First-principles data

r2SCAN meta-GGA run on Fe7Pt (space group Im-3m) finished: net magnetic moment = 2.47 μB per atom
DFT (PBE) run on CsCaCl3 (space group Cmcm, no. 63) finished: net magnetic moment = 0.00 μB per atom
r2SCAN meta-GGA run on MgMn3Co2Ni2 (space group Pn-3m, no. 224) finished: net magnetic moment = 1.64 μB per atom
HSE06 hybrid DFT run on Li2ZnO2 (space group C2, no. 5) finished: net magnetic moment = 0.00 μB per atom